Calculated properties

rev-vdW-DF2 run on Sc₇Cl₁₀ (space group C2/m) (remark: not checked against measurements; has imaginary modes; open d shells are described poorly without a U) finished: formation enthalpy = -1.88 eV atom⁻¹
PW6B95-D3(BJ)//ωB97X-D3(BJ) run on an intermediate of the gas-phase ligand exchange ZrCl4 + AlH(CH3)2 → ZrHCl3 + Al(CH3)2Cl, singlet, with both the old and the new bonds (remark: not checked against measurements) finished: relative enthalpy at 298 K (vs. separated reactants) = -103.0 kJ/mol